formula & system & functional & remark & ΔEB(Zn 1s, initial state) with respect to the pristine-film Zn average [eV] & initial-state Zn 1s core-level binding energy shift relative to the same atom in the defect-free structure [eV] \\
\hline
low-density amorphous InGaZnO4 (5.24 g/cm³) & Zn atom (bonded to 4 O; 3.08 Å from the defect) at interstitial H (charge +1; as a hydroxyl; nearest metals Ga at 2.4 Å, Ga at 2.5 Å, Zn at 2.9 Å, Zn at 3.1 Å and Ga at 3.2 Å) & r²SCAN & not checked against measurements; a learned potential made the glass; without the cell's charged background, about 0.2 eV higher per unit of positive charge; with the core hole its sign may differ & 0.01 & 0.01 \\